Q: What does DFT-r2SCAN give for Re substituting for Mg in spinel MgV2O4 (Fd-3m) (1 in 4) (remark: not the ground state)?
A: The average DOS within approximately ±0.4 eV of the Fermi level is 0.419 states/eV per atom, the spin polarization around the Fermi energy is 95.69 %, the net spin magnetisation per cell is 17 μ_B and the maximum local spin moment is 2.062 μ_B.

Q: What does DFT-PBEsol give for P incorporated on the As sublattice (site 2 of 3) in La2RuNi3As4 (No. 21) (1 in every 12 substituted)?
A: The energy of substitution is -0.46 eV.

Task: estimate the DFT-r2SCAN result for TiWCo4Ru2Al4 (No. 25).
Answer: mean nearest-neighbour (NN) distance of cobalt for a coordination number of 8 2.539 Å

Q: What does r2SCAN+SOC give for a neutral Pt antisite on the Ge site (site 1 of 3) in Sr2PtZn3Ge4 (No. 115) (30-atom simulation cell)?
A: The average DOS within approximately ±0.4 eV of the Fermi level is 0.358 states/eV per atom.

Task: estimate the HSE03 result for a neutral vacant W site (site 2 of 2) in hP16-WB3 (No. 194) (48-atom simulation cell).
Answer: average DOS within approximately ±0.4 eV of the Fermi level 0.110 states/eV per atom

Q: What does DFT-HSE06 give for a neutral vacant Te site (site 4 of 4) in In5GaTe4Se2 (No. 156) (36-atom simulation cell)?
A: The average DOS within approximately ±0.4 eV of the Fermi level is 0.294 states/eV per atom.

Task: estimate the DFT-PBEsol result for a neutral Al-on-Cu antisite (next to 8 Al, 3 Cu and 3 Ni) in CoNi2Cu3Al6 (Cmmm) (24-atom cell).
Answer: average DOS within approximately ±0.4 eV of the Fermi level 0.286 states/eV per atom, net spin magnetisation per cell 0.000 μ_B and maximum local spin moment 0.000 μ_B

Q: What does DFT-HSE06 give for Zr4C3O (No. 65)?
A: The atomic volume is 12.7 Å3/atom.